Computed values

| Formula | Space group | Theory | Reflectance (450 nm) [%] | Reflectance (550 nm) [%] | Reflectance (633 nm) [%] | Reflectance (650 nm) [%] |
|---|---|---|---|---|---|---|
| monoclinic ordered YSe0.2S0.8 | C2/m, monoclinic | r2SCAN meta-GGA | 37 | 72 | 82 | 83 |